Computed values

We ran r2SCAN+U+rVV10 on Ca1 Cu1 O10 Se4 (space group P-1, triclinic) and found that its formation energy is -1.21 eV per atom.
We ran r2SCAN+rVV10 on InP (indium phosphide) (space group Pnnm, orthorhombic) and found that its formation energy is -0.27 eV per atom. Measurements on InP (F-43m) find a formation enthalpy of -88.7 kJ/mol (298 K).
When PbHfO3 (lead hafnate) (space group R3c, rhombohedral) is calculated with r2SCAN+rVV10, the formation energy is -2.82 eV per atom.
When Mn2 Os3 Si1 (space group Immm, orthorhombic) (ISPIN = 1) is calculated with r2SCAN, the formation energy is 0.19 eV per atom.